Computed values

Ga-Zn-O in the amorphous phase (Ga:Zn at. ratio 5:1), Ga atom (neighbours O at 1.87, 1.92 and 1.93 Å; H at 1.56 Å; nearest metal Ga at 3.04 Å; 1.56 Å from the defect) at an O vacancy with one H 2.9 Å away (charge -1; as H on metal; the missing O was bonded to 3 Ga; the metals nearest to the vacant site are Ga at 1.6 Å, Ga at 1.6 Å, Ga at 2.1 Å, Ga at 3.4 Å and Ga at 3.4 Å) | r2SCAN (remark: not checked against measurements; a learned potential made the glass; metals trap two of the electrons; without the cell's charged background, about 0.2 eV higher per unit of positive charge; with the core hole its sign may differ) | initial-state Ga 1s core-level shift (CLS) from the mean Ga binding energy in the defect-free film -0.05 eV | Ga 1s binding energy shift in the initial-state approximation, relative to the same atom without the defect -0.01 eV
amorphous form of Ga₂O₃, Ga atom (bonded to 6 O; 3.91 Å from the defect) at an O vacancy (charge +2; the missing O was bonded to 3 Ga; nearest metals Ga at 1.6 Å, Ga at 2.1 Å, Ga at 2.2 Å, Ga at 3.1 Å and Ga at 3.3 Å) | r2SCAN (remark: not checked against measurements; a learned potential made the glass; includes a lasting rearrangement of the glass; without the cell's charged background, about 0.2 eV higher per unit of positive charge; with the core hole its sign may differ) | initial-state Ga 1s core-level shift (CLS) from the mean Ga binding energy in the defect-free film -0.32 eV | Ga 1s binding energy shift in the initial-state approximation, relative to the same atom without the defect 0.02 eV
Ga-Zn-O in the amorphous phase (Ga:Zn at. ratio 1:2), Ga atom (bonded to 4 O; 2.67 Å from the defect) at interstitial H (charge -1; as a hydroxyl; nearest metals Zn at 2.2 Å, Zn at 2.4 Å, Zn at 2.5 Å, Zn at 2.6 Å and Zn at 2.7 Å) | r2SCAN (remark: not checked against measurements; a learned potential made the glass; metals trap two of the electrons, and in HSE06 such forms are almost never as stable as charge +1; includes a lasting rearrangement of the glass; without the cell's charged background, about 0.2 eV higher per unit of positive charge; with the core hole its sign may differ) | initial-state Ga 1s core-level shift (CLS) from the mean Ga binding energy in the defect-free film -0.07 eV | Ga 1s binding energy shift in the initial-state approximation, relative to the same atom without the defect -0.28 eV
In-Ga-O in the amorphous phase (In:Ga at. ratio 1:2), Ga atom (bonded to 4 O; 2.75 Å from the defect) at interstitial H (charge -1; as H on metal; nearest metals Ga at 1.6 Å, In at 2.1 Å, Ga at 2.8 Å, Ga at 2.8 Å and Ga at 2.8 Å) | r2SCAN (remark: not checked against measurements; a learned potential made the glass; usually not the lowest form at this charge; without the cell's charged background, about 0.2 eV higher per unit of positive charge; with the core hole its sign may differ) | initial-state Ga 1s core-level shift (CLS) from the mean Ga binding energy in the defect-free film -0.03 eV | Ga 1s binding energy shift in the initial-state approximation, relative to the same atom without the defect 0.16 eV
amorphous In-Ga oxide (In:Ga = 1:5), Ga atom (bonded to 5 O; to 4 O without the defect; 3.62 Å from the defect) at an O vacancy (charge +2; the missing O was bonded to 3 Ga; nearest metals Ga at 2.2 Å, Ga at 2.3 Å, Ga at 2.3 Å, Ga at 3.4 Å and In at 3.4 Å) | r2SCAN (remark: not checked against measurements; a learned potential made the glass; without the cell's charged background, about 0.2 eV higher per unit of positive charge; with the core hole its sign may differ) | initial-state Ga 1s core-level shift (CLS) from the mean Ga binding energy in the defect-free film 0.05 eV | Ga 1s binding energy shift in the initial-state approximation, relative to the same atom without the defect 0.30 eV
In-Ga-O in the amorphous phase (In:Ga at. ratio 1:1), Ga atom (bonded to 4 O; 3.95 Å from the defect) at an O vacancy holding one H (charge -1; as H on metal; the missing O was bonded to 3 In and 1 Ga; nearest metals In at 1.6 Å, Ga at 1.7 Å, In at 2.4 Å, In at 2.4 Å and Ga at 3.6 Å) | r2SCAN (remark: not checked against measurements; a learned potential made the glass; metals trap two of the electrons, and in HSE06 such forms are almost never as stable as charge +1; without the cell's charged background, about 0.2 eV higher per unit of positive charge; with the core hole its sign may differ) | initial-state Ga 1s core-level shift (CLS) from the mean Ga binding energy in the defect-free film 0.53 eV | Ga 1s binding energy shift in the initial-state approximation, relative to the same atom without the defect -0.06 eV
amorphous Ga-Zn oxide (Ga:Zn = 2:1), Ga atom (bonded to 4 O; 1.72 Å from the defect) at an O vacancy with two H 3.4 and 5.8 Å away (charge +2; as one H on metal and a hydroxyl; the missing O was bonded to 2 Ga and 1 Zn; the metals nearest to the vacant site are Ga at 1.7 Å, Ga at 2.0 Å, Zn at 2.2 Å, Ga at 3.3 Å and Zn at 3.4 Å) | r2SCAN (remark: not checked against measurements; a learned potential made the glass; includes a lasting rearrangement of the glass; without the cell's charged background, about 0.2 eV higher per unit of positive charge; with the core hole its sign may differ) | initial-state Ga 1s core-level shift (CLS) from the mean Ga binding energy in the defect-free film 0.52 eV | Ga 1s binding energy shift in the initial-state approximation, relative to the same atom without the defect 0.21 eV
Ga-Zn-O in the amorphous phase (Ga:Zn at. ratio 1:1), Ga atom (with a share of the trapped electrons; neighbours O at 1.85, 1.92 and 1.94 Å; nearest metal Zn at 2.43 Å; 1.47 Å from the defect) at an O vacancy with one H 2.8 Å away (charge -1; as H on metal; the missing O was bonded to 2 Ga and 1 Zn; the metals nearest to the vacant site are Ga at 1.5 Å, Zn at 1.9 Å, Ga at 2.1 Å, Zn at 3.3 Å and Ga at 3.4 Å) | r2SCAN (remark: not checked against measurements; a learned potential made the glass; metals trap two of the electrons; without the cell's charged background, about 0.2 eV higher per unit of positive charge; with the core hole its sign may differ) | initial-state Ga 1s core-level shift (CLS) from the mean Ga binding energy in the defect-free film -0.22 eV | Ga 1s binding energy shift in the initial-state approximation, relative to the same atom without the defect -0.16 eV
amorphous In-Ga-Zn-O (In:Ga:Zn = 2:3:1), Ga atom (bonded to 4 O; 3.85 Å from the defect) at an O vacancy with one H 2.5 Å away (charge -1; as H on metal; the missing O was bonded to 2 Ga and 1 Zn; the metals nearest to the vacant site are Ga at 1.4 Å, Zn at 1.6 Å, Ga at 2.9 Å, Ga at 3.4 Å and Zn at 3.4 Å) | r2SCAN (remark: not checked against measurements; a learned potential made the glass; metals trap two of the electrons, and in HSE06 such forms are almost never as stable as charge +1; without the cell's charged background, about 0.2 eV higher per unit of positive charge; with the core hole its sign may differ) | initial-state Ga 1s core-level shift (CLS) from the mean Ga binding energy in the defect-free film 0.23 eV | Ga 1s binding energy shift in the initial-state approximation, relative to the same atom without the defect 0.06 eV
In-Ga-O in the amorphous phase (In:Ga at. ratio 3:1), Ga atom (bonded to 5 O; 2.61 Å from the defect) at an O vacancy (charge +2; the missing O was bonded to 3 In and 1 Ga; nearest metals In at 2.1 Å, In at 2.2 Å, In at 2.6 Å, Ga at 2.6 Å and In at 3.6 Å) | r2SCAN (remark: not checked against measurements; a learned potential made the glass; without the cell's charged background, about 0.2 eV higher per unit of positive charge; with the core hole its sign may differ) | initial-state Ga 1s core-level shift (CLS) from the mean Ga binding energy in the defect-free film -0.04 eV | Ga 1s binding energy shift in the initial-state approximation, relative to the same atom without the defect 0.06 eV
amorphous In-Ga oxide (In:Ga = 2:1), Ga atom (with a share of the trapped electrons; neighbours O at 1.91, 1.94 and 1.95 Å; nearest metal In at 2.72 Å; 3.99 Å from the defect) at an O vacancy holding one H (charge -1; as H on metal; the missing O was bonded to 2 In and 1 Ga; nearest metals Ga at 1.9 Å, In at 2.1 Å, In at 2.3 Å, In at 3.2 Å and Ga at 3.3 Å) | r2SCAN (remark: not checked against measurements; a learned potential made the glass; metals trap two of the electrons, and in HSE06 such forms are almost never as stable as charge +1; without the cell's charged background, about 0.2 eV higher per unit of positive charge; with the core hole its sign may differ) | initial-state Ga 1s core-level shift (CLS) from the mean Ga binding energy in the defect-free film 0.23 eV | Ga 1s binding energy shift in the initial-state approximation, relative to the same atom without the defect -0.05 eV
amorphous In-Ga-Zn oxide (In:Ga:Zn = 1:4:1), Ga atom (bonded to 6 O; 2.81 Å from the defect) at interstitial H (charge -1; as a hydroxyl; nearest metals Ga at 2.3 Å, Ga at 2.4 Å, Ga at 2.6 Å, Ga at 2.7 Å and Ga at 2.8 Å) | r2SCAN (remark: not checked against measurements; a learned potential made the glass; metals trap two of the electrons, and in HSE06 such forms are almost never as stable as charge +1; includes a lasting rearrangement of the glass; without the cell's charged background, about 0.2 eV higher per unit of positive charge; with the core hole its sign may differ) | initial-state Ga 1s core-level shift (CLS) from the mean Ga binding energy in the defect-free film -0.24 eV | Ga 1s binding energy shift in the initial-state approximation, relative to the same atom without the defect 0.31 eV
amorphous In-Ga-Zn-O (In:Ga:Zn = 2:1:3), Ga atom (bonded to 4 O; 3.44 Å from the defect) at an O vacancy (charge +2; the missing O was bonded to 2 In and 1 Zn; nearest metals Zn at 2.4 Å, Zn at 2.6 Å, In at 2.7 Å, In at 3.0 Å and In at 3.1 Å) | r2SCAN (remark: not checked against measurements; a learned potential made the glass; without the cell's charged background, about 0.2 eV higher per unit of positive charge; with the core hole its sign may differ) | initial-state Ga 1s core-level shift (CLS) from the mean Ga binding energy in the defect-free film 0.34 eV | Ga 1s binding energy shift in the initial-state approximation, relative to the same atom without the defect 0.08 eV
a-InGaZnO₄ cooled at a rate of 3 × 10¹² K/s, Ga atom (bonded to 4 O; 2.26 Å from the defect) at an O vacancy holding two H (charge +2; as one H on metal and a hydroxyl; the missing O was bonded to 2 In and 2 Zn; nearest metals In at 2.1 Å, In at 2.1 Å, Zn at 2.2 Å, Zn at 2.5 Å and Ga at 3.4 Å) | r2SCAN (remark: not checked against measurements; a learned potential made the glass; without the cell's charged background, about 0.2 eV higher per unit of positive charge; with the core hole its sign may differ) | initial-state Ga 1s core-level shift (CLS) from the mean Ga binding energy in the defect-free film 0.28 eV | Ga 1s binding energy shift in the initial-state approximation, relative to the same atom without the defect 0.50 eV
amorphous In-Ga-Zn-O (In:Ga:Zn = 3:1:1), Ga atom (neighbours O at 1.86, 1.88, 1.95, 1.97 and 2.12 Å; nearest metal In at 2.97 Å; 2.2 Å from the defect) at an O vacancy (charge +2; the missing O was bonded to 1 In and 2 Ga; nearest metals Ga at 2.1 Å, Ga at 2.2 Å, In at 2.8 Å, In at 3.4 Å and In at 3.5 Å) | r2SCAN (remark: not checked against measurements; a learned potential made the glass; without the cell's charged background, about 0.2 eV higher per unit of positive charge; with the core hole its sign may differ) | initial-state Ga 1s core-level shift (CLS) from the mean Ga binding energy in the defect-free film 0.10 eV | Ga 1s binding energy shift in the initial-state approximation, relative to the same atom without the defect 0.42 eV
amorphous In-Ga-Zn-O (In:Ga:Zn = 3:2:1), Ga atom (neighbours O at 1.87, 1.88, 1.90, 1.91 and 2.15 Å; nearest metal Zn at 3.02 Å), defect-free, quenched sample 6 | r2SCAN (remark: not checked against measurements; a learned potential made the glass) | initial-state Ga 1s core-level shift (CLS) from the mean Ga binding energy in the defect-free film -0.10 eV